Simulation summary

DFT (PBE) gives tetragonal Ni7Au (space group P4/mmm) (-1.5% biaxial strain parallel to (001)) a net spin moment of 0.51 μB/atom.